Calculated properties

## gaseous Al(N(CH3)2)2Br
ωB97X-D3(BJ) results
dipole moment: 2.36 D

## rutile (TiO$_2$), interstitial arsenic atom
r²SCAN with HSE06 band edges results
remark: a lower state may be missing; a charge may not be stable; an unsure finite-size correction; the host's gap is unsure
transition level above valence band (+5/+3): 2.65 eV
transition level below conduction band (+5/+3): 0.73 eV

## cyclo[CH(SiI$_3$)CHCHCHCH]* → Cp* + SiI$_3$* (* = adsorbed) on Si-terminated tetragonal MoSi$_2$(112)
rev-vdW-DF2 results
remark: this method missed its lab check
activation barrier from the adsorbed reactant: 1.18 eV
energy of the transition state relative to the gas-phase reactant: -0.97 eV

## 3R-MoS2 (space group R3m), Cl on S's site, on the 3a site with 3 Mo neighbours at a mean 2.40 Å, with the pure elements as reservoirs
HSE06 results
remark: not checked against measurements
formation energy with Fermi level in mid gap: 1.12 eV
most stable charge with Fermi level in mid gap: 1 e
formation energy with Fermi level at valence band top (charge +1): 0.45 eV
formation energy with Fermi level at valence band top (charge 0): 1.30 eV
formation energy with Fermi level at valence band top (charge -1): 2.60 eV

## aqueous cleavage of the Si-O bond of SiF3-OPO(OH)2 (a cluster model of phosphosilicate glass) by HF with H3O⁺, 1 M pre-complexed etchant, +3 explicit H2O, associative route
ωB97M-V/C-PCM//B3LYP-D4 results
remark: this method missed its lab check
Gibbs energy barrier at 25 °C (largest rise from the reactants or any minimum reached first): 29.5 kJ/mol
log10 of the Eyring rate per bond in s⁻¹ (25 °C, 1 mol/L of preassociated etchant): 7.6

## Cl_i defect in amorphous In-Ga-Zn oxide, cation ratio In:Ga:Zn = 2:2:1, at a site where it rests at charge -1 as a chloride ion, with Cl bonded to In at 2.42 Å, In at 2.58 Å, Zn at 2.62 Å, In at 2.64 Å, Fermi level at the conduction band minimum, against ½Cl2
r2SCAN results
remark: a learned potential made the glass; not checked against measurements; one site in one model
formation energy (charge -1): 0.29 eV

## amorphous In-Zn oxide (In:Zn = 1:3), In atom (neighbours O at 2.02, 2.08, 2.10 and 2.12 Å; nearest metal Zn at 2.88 Å; 2.63 Å from the defect) at an O vacancy (charge +1; the missing O was bonded to 1 In and 3 Zn; nearest metals Zn at 1.9 Å, Zn at 1.9 Å, Zn at 2.5 Å, In at 2.6 Å and In at 3.3 Å)
HSE06 on r²SCAN geometries results
remark: a learned potential made the glass; it may ionize in a larger cell; this form is never the stable one in HSE06
net s spin on the atom (in its PAW sphere): 0.004 electrons
net p spin on the atom (in its PAW sphere): -0.001 electrons
net d spin on the atom (in its PAW sphere): 0.001 electrons

## monoclinic ZrO$_2$(010) sandwiched between TiN(001) electrodes, N atom (bonded to 6 Ti at 2.09 to 2.15 Å; 4.2 Å into the electrode from the electrode's outer plane) in a stack
r²SCAN ΔSCF results
remark: atoms' shifts narrowly missed their lab check; one small model of the interface; the stack has a lower, rebuilt form; the stack's own moments are left out
core-level N 1s binding energy (from the Fermi level, calibrated to one measured line): 397.01 eV
core-level N 1s binding-energy shift (relative to the mean line inside the electrode): -0.02 eV

## the gas-phase reaction VO(OiPr)3 + H2O → VO(OH)(OiPr)2 + iPrOH
ωB97M(2)//PBE0-D3(BJ) results
remark: not checked against measurements
reaction enthalpy at 298 K: 22.6 kJ/mol

## gaseous NbF4Cl, name: chlorotetrafluoroniobium
binary-encounter-Bethe (BEB) theory on Hartree-Fock orbitals with an ωB97M-V threshold results
remark: not checked against measurements; Hartree-Fock's electronic state may differ from DFT's
total electron-impact ionization cross section at 15 eV: 0.183 Å²
total electron-impact ionization cross section at 20 eV: 1.24 Å²
total electron-impact ionization cross section at 30 eV: 4.23 Å²
total electron-impact ionization cross section at 50 eV: 7.41 Å²
total electron-impact ionization cross section at 70 eV: 8.74 Å²
total electron-impact ionization cross section at 100 eV: 9.33 Å²

## amorphous In-Ga-Zn-O (In:Ga:Zn = 3:1:1), Zn atom (bonded to 5 O; 3.90 Å from the defect) at an O vacancy holding one H (charge -1; as H on metal; the missing O was bonded to 3 In; nearest metals In at 1.8 Å, In at 2.0 Å, In at 2.5 Å, Zn at 2.6 Å and In at 3.6 Å)
HSE06 on r²SCAN geometries results
remark: such values missed their lab check; a learned potential made the glass; metals trap two of the electrons, and in HSE06 such forms are almost never as stable as charge +1
quadrupole coupling C_Q of ⁶⁷Zn: 27.8 MHz

## AlFI$_2$ surface species on an Al$_3$Ta(110) slab with aluminum termination
detailed balance with unit sticking on r²SCAN+rVV10//rev-vdW-DF2 results
remark: the same calculation in rev-vdW-DF2 missed its lab check on binding energies
log10 of the desorption rate constant in s⁻¹ (200 °C): -11.8
log10 of the desorption rate constant in s⁻¹ (300 °C): -6.7
log10 of the desorption rate constant in s⁻¹ (400 °C): -3.2

## gas-phase electron-impact dissociative ionization IrF(CO) + e⁻ → F⁺ + Ir(CO) + 2e⁻
r²SCAN-D4//ωB97X-D3(BJ) results
remark: not checked against measurements
thermochemical threshold energy at 0 K: 21.86 eV

## deprotonation of [IrCl(H2O)5]²⁺ in water to give [IrCl(OH)(H2O)4]⁺ and H⁺
LC-ωPBE-D3(BJ)/SMD//B3LYP-D4 with no outer waters and a literature proton hydration energy results
remark: the same calculation in ωB97M-V/SMD missed its lab check; the method's mean absolute error on like measurements is 4.1 log units; a structure keeps a stray imaginary mode
pKa at 25 °C: 2.2

## Ca and Zr co-doped wurtzite AlN (16.7% and 16.7% of cation sites, respectively), zero pressure, one Al$_{32}$Ca$_8$Zr$_8$N$_{48}$ SQS, single-domain state
PBEsol results
remark: the same calculation in r2SCAN+rVV10 missed its lab check
piezoelectric constant d33: 17.9 pm/V
piezoelectric constant d31: -7.3 pm/V
piezoelectric constant d15: -4.5 pm/V
piezoelectric constant d33,f of a clamped film (along c): 9.60 pm/V

## the first transition state in the aqueous cleavage of the Ge-Ge bond of Ge(GeH3)(OH)2-GeH3 (a cluster model of germanium) by OH⁻, 3 further explicit waters, etchant at 1 mol/L, associative path; at this point: Ge-O forms and H transfer
B3LYP-D4/C-PCM results
Ge-Ge distance (bond to the leaving group): 2.437 Å
magnitude of the imaginary frequency: 677 cm-1
Ge-O distance (forming bond): 2.708 Å
angle between the forming bond and the bond to the leaving group: 78 degrees

## AlN(10$\bar{1}$0) surface terminated by one NH$_2$ per top-layer Al and one H per top-layer N, reaction N-H* + TiCl4 → N-TiCl3* + HCl (first ligand exchange), 0.93 nm² supercell
HSE06-D3(BJ)//r²SCAN+rVV10 results
remark: not checked against measurements; other bonds change too
reaction energy (from the separated reactants to the separated products): -0.99 eV
reaction energy (from the separated reactants to the adsorbed products, before desorption): -2.62 eV
desorption energy of the gaseous product: 1.63 eV

## a-SiO$_2$ with a surface OH coverage of 4.1 per nm², reaction [C4H7O2]* + Ru(EtCp)2 → EtCp* + [C4H7O2]Ru(EtCp) (Ru(EtCp)2 = bis(ethylcyclopentadienyl)ruthenium) at a full inhibitor layer of butanoic acid (bound by nPrCOOH + OH* → C4H7O2* + H2O; 3.4 per nm²), surface cell area 1.45 nm²
HSE06-D3(BJ)//r²SCAN+rVV10 results
remark: not checked against measurements; one patch of a glass that a learned potential made; the separated products may be too high; the slab has a lower form
reaction energy (from the separated reactants to the separated products): 3.22 eV

## the gas-phase dissociation SiHF2Cl → SiHF2 + Cl
PBE0-D3(BJ)//ωB97X-D3(BJ) results
remark: not checked against measurements
bond dissociation energy at 0 K: 4.89 eV

## low-density a-InGaZnO$_4$ model with ρ = 5.53 g·cm⁻³, O atom (bonded to 3 In at 2.03 to 2.09 Å), melt-quench model no. 8, without defects
HSE06 on r²SCAN geometries results
remark: such values missed their lab check; a learned potential made the glass
quadrupole coupling C_Q of ¹⁷O: 4.77 MHz

## Si, nitrogen-oxygen pair (N$_{\mathrm{i}}$–O$_{\mathrm{i}}$), charge 0, spin 1/2, about Cs symmetry, nucleus: O with 2 Si at 1.64 to 1.66 Å, part of the defect, 2.87 Å from the atom with the most spin
DD-PBE0 on HSE06 geometries results
remark: this charge is never the stable one
isotropic ¹⁷O hyperfine coupling a: -13.5 MHz
axial ¹⁷O hyperfine coupling b (A∥ = a + 2b): -0.27 MHz
quadrupole coupling eQVzz/h of ¹⁷O: -4.82 MHz
net spin on the atom (in its Voronoi cell): 0.014 electrons

## the gas-phase dissociative ionization e⁻ + InClBr → InCl + Br⁺ + 2 e⁻
ωB97M-V//ωB97X-D3(BJ) results
remark: not checked against measurements
thermochemical threshold energy at 0 K: 13.03 eV

## H-terminated 4H-SiC(0001), reaction SiHCl(g) + H* → SiH2Cl* (insertion in a surface bond) at a surface Si atom, 0.98 nm² supercell
r²SCAN+rVV10 results
Si-Si distance at the transition state (a bond that the reaction forms): 2.74 Å
Si-H distance at the transition state (a bond that the reaction forms): 1.72 Å
Si-H distance at the transition state (a bond that the reaction breaks): 1.60 Å
lower bound on the transition state's imaginary frequency: 133 cm-1

## hydroxylated monoclinic ZrO$_2$($\bar{1}$11) with 4.5 bridging OH nm⁻², reaction Ru(tmm)(CO)3 → Ru(tmm)(CO)2* + CO (Ru(tmm)(CO)3 = tricarbonyl(trimethylenemethane)ruthenium) at a full inhibitor layer of trimethoxy(propyl)silane (bound by Si(nPr)(OMe)3 + H* → SiC5H13O2* + CH4O; 2.3 per nm²), lateral cell area 1.33 nm², under 10 Pa of gas
transition-state theory on ωB97M-V//r²SCAN+rVV10 results
remark: not checked against measurements; from a constrained structure, not a true saddle; the final products' energy is unknown; with estimated vibrations
log10 of the net rate per site in s⁻¹, ignoring competing reactions (150 °C): -60.7
log10 of the net rate per site in s⁻¹, ignoring competing reactions (250 °C): -49.3
log10 of the net rate per site in s⁻¹, ignoring competing reactions (350 °C): -41.5

## monoclinic HfO2 (space group P21/c), As on O's site, on the O site with 4 Hf neighbours at a mean 2.20 Å, net spin 0 μB at charge +3 and 1 μB at charge +2, in a metastable form at charge +2
HSE06 results
remark: it has rearranged away from the named sites; one charge is never the lowest (negative U); from an extrapolated curve; such barriers missed their lab check, and real ones can be far lower
classical capture barrier from the configuration-coordinate curves (electron capture at charge +3): 0.06 eV

## bare Ru(0001) slab, reaction Hf(NMe2)4 → Hf(NMe2)3* + NMe2* (Hf(NMe2)4 = tetrakis(dimethylamido)hafnium) at a full inhibitor layer of methoxytrimethylsilane (bound by SiMe3(OMe) → SiC4H11O* + ½ H2; 2.5 per nm²), surface cell area 1.57 nm²
rev-vdW-DF2//r²SCAN+rVV10 results
remark: not checked against measurements; the inhibitors move aside, over an unknown barrier
reaction energy (from the separated reactants to the adsorbed products): 0.18 eV

## Si2N2O (space group Cmc21), N on O's site, in its lowest form at each charge
r2SCAN results
remark: the supercell may bias an open shell's anisotropy; not checked against measurements
lowest principal value of the elastic dipole (positive if it expands the crystal) (charge 0): 1.4 eV
middle principal value of the elastic dipole (positive if it expands the crystal) (charge 0): 2.9 eV
highest principal value of the elastic dipole (positive if it expands the crystal) (charge 0): 4.0 eV

## beryllium-doped TiO$_2$ anatase with interstitial hydrogen (1 Be in place of Ti and 2 H_int in 16 formula units), lowest-energy configuration found, zero stress, space group P1
r²SCAN+rVV10 results
remark: not checked against measurements
effective coordination number of Be: 3
largest displacement of Be from its ideal site: 1.00 Å
largest displacement of O from its ideal site: 0.26 Å
mean bond length of H: 0.983 Å
shortest bond of H: 0.982 Å
effective coordination number of H: 1

## Ge(001)-(2×1) surface covered with adsorbed hydrogen, band of the bend of H bonded to two Ge (mixed with the bend of GeH bonded to two Ge; the higher in wavenumber of 2 such; one mode per cell) at the reacting site after the step H* + H* → H2(g) (with both atoms from the first of two neighbouring top atoms that aren't dimerised (GeH-H and GeH-H); each site atom also has an outer H), 2.6 nm² surface cell
PBEsol results
remark: not checked against measurements; the product may have lower forms; rough, from few k-points
infrared intensity (per cell, summed over both in-plane directions): 0.2 km/mol

## bare Cu(111) slab, reaction HexSH → C6H13S* + H* (by S-H scission; HexSH = hexanethiol), surface cell area 0.88 nm²
RPBE//r²SCAN+rVV10 results
remark: not checked against measurements
reaction energy (from the separated reactants to the adsorbed products, with the surface annealed): -0.03 eV

## ScAl$_3$ (space group Pm$\bar{3}$m), L12 structure, in shear on (111) along [11-2], other stresses relaxed
r2SCAN results
shortest Al-Al distance (among the unstrained crystal's neighbours, at the highest stress): 2.85 Å
longest Al-Al distance (among the unstrained crystal's neighbours, at the highest stress): 3.26 Å
shortest Al-Sc distance (among the unstrained crystal's neighbours, at the highest stress): 2.85 Å
longest Al-Sc distance (among the unstrained crystal's neighbours, at the highest stress): 3.26 Å

## o-RuScSi, structure optimized with r2SCAN, axes chosen so that c > a > b
HSE06 + Boltzmann transport with a constant mean free path results
remark: not checked against measurements
transverse orbital magnetoresistance Δρ/ρ (averaged over three axes, with field times mean free path at 100 T nm): 1.4 %
transverse orbital magnetoresistance Δρ/ρ (averaged over three axes, with field times mean free path at 1000 T nm): 40 %
longitudinal orbital magnetoresistance Δρ/ρ (averaged over three axes, with field times mean free path at 100 T nm): 0.75 %
longitudinal orbital magnetoresistance Δρ/ρ (averaged over three axes, with field times mean free path at 1000 T nm): 16 %